First-principles data

Formula	Case	Theory	Remark	Drude optical mass parallel to c for the rigid valence bands of the undoped host with the same number of holes [m₀]	Optical mass for E ⊥ c in the rigid-band model of the undoped crystal at matched hole density [m₀]
Si3Ge:Ga (P-4m2, 12.5% of Ge sites, [Ga] = 1.5×10²¹ cm⁻³)	ordered alloy, periodic array of neutral dopants, at the undoped r2SCAN lattice, no spin-orbit coupling	LAK on r²SCAN geometries	the same calculation in HSE06 missed its lab check	0.390	0.388